DFT results

hexagonal Ti3Co2Au3 (P-62m, #189), (10-10) facet, 5.9-Å-thick slab
functional: HSEsol
electron work function: 4.2 eV

cubic ScTiIrNi (F-43m, #216), (110) facet, 8.8-Å-thick slab
functional: DFT-PBEsol
electron work function: 3.9 eV

Sn2SSe2Te (Imm2), (110) surface, 10.9 Å film
functional: DFT-r2SCAN
electron work function: 4.9 eV

La3Zn2Al, film with its surfaces parallel to the (110) planes, roughly 13 angstroms thick
functional: optB88-vdW
electron work function: 2.5 eV

orthorhombic Fe5As (Cmmm, #65), (010) facet, 5.9-Å-thick slab
functional: DFT-HSE06
remark: doubtful
electron work function: 4.8 eV

monoclinic CoNi2Sn4 (C2/m, #12), (110) facet, 3.8-Å-thick slab
functional: DFT-PBEsol
electron work function: 4.6 eV

orthorhombic Nb6Mo5Ru (Immm, #71), (001) facet, 20.3-Å-thick slab
functional: rev-vdW-DF2
electron work function: 4.9 eV

tetragonal Nb5Ir4Rh (P4/mmm, #123), (101) facet, 5.6-Å-thick slab
functional: optB88-vdW
electron work function: 3.9 eV

Ag2Cu7 (C2/m), (100) surface, 5.2 Å film
functional: DFT-PBEsol
electron work function: 4.6 eV

hexagonal La3FeAl3Si2 (P-62m, #189), (10-10) facet, 12.2-Å-thick slab
functional: DFT-r2SCAN
electron work function: 2.8 eV

tetragonal CoNiCu (P4mm, #99), (110) facet, 5.2-Å-thick slab
functional: DFT-r2SCAN
electron work function: 4.6 eV

orthorhombic BaInP (Pnma, #62), (100) facet, 11.4-Å-thick slab
functional: DFT-HSE06
electron work function: 3.4 eV

rhombohedral Ti2Mo5 (R-3m, #166), (0001) facet, 12.7-Å-thick slab
functional: DFT-PBEsol
electron work function: 4.0 eV

cubic CaLaInGa (F-43m, #216), (110) facet, 5.3-Å-thick slab
functional: DFT-r2SCAN
electron work function: 3.2 eV

orthorhombic Zr2CrN3 (Immm, #71), (010) facet, 6.7-Å-thick slab
functional: DFT-HSE06
remark: doubtful
electron work function: 2.9 eV

MnAu3, film with its surfaces parallel to the (100) planes, approx. thickness 8 Å, Cu instead of the outermost Au
functional: DFT-r2SCAN
electron work function: 4.0 eV

orthorhombic HfW2TiO8 (Imm2, #44), (100) facet, 10.1-Å-thick slab
functional: DFT-PBEsol
electron work function: 4.2 eV

Ba2Pt, film with its surfaces parallel to the (11-20) planes, approx. thickness 9 Å, Cu instead of the outermost Pt
functional: vdW-DF3-opt2
electron work function: 2.7 eV

tetragonal Ti3Nb2Ru5 (P4/mmm, #123), (101) facet, 12.0-Å-thick slab
functional: HISS
electron work function: 3.5 eV

tetragonal ScZrN2 (P4/mmm, #123), (110) facet, 9.0-Å-thick slab
functional: DFT-HSE06
remark: doubtful
electron work function: 1.8 eV

rhombohedral IrPt3Sb8 (R-3, #148), (0001) facet, 7.5-Å-thick slab
functional: MS-B86bl
electron work function: 4.4 eV

tetragonal CaFe2SiP (I4mm, #107), (100) facet, 3.9-Å-thick slab
functional: LDA+SOC
electron work function: 4.2 eV

tetragonal LaIr2In2 (I4/mmm, #139), (100) facet, 4.3-Å-thick slab
functional: BEEF-vdW
electron work function: 4.0 eV

Zr3O2, film with its surfaces parallel to the (10-11) planes, roughly 12 angstroms thick
functional: DFT-PBEsol
electron work function: 2.9 eV